Simulation summary

- high-temperature BaGeO3: r2SCAN meta-GGA equilibrium crystal shape (ECS) elongation 1.02, Wulff shape flatness 1.56, Wulff area fraction of the main facet family 40 %, area-weighted mean surface energy from the Wulff construction 0.61 J/m2, formation energy at a particle size of 5 nm -2.398 eV per atom, Wadell sphericity of the Wulff polyhedron 0.87
- Os16CsSi14Sb2 [I4/mmm, No. 139]: r2SCAN meta-GGA equilibrium crystal shape (ECS) elongation 1, Wulff shape flatness 6.34, Wulff area fraction of the main facet family 76 %, area-weighted mean surface energy from the Wulff construction 0.61 J/m2, formation energy at a particle size of 5 nm -0.174 eV per atom, Wadell sphericity of the Wulff polyhedron 0.55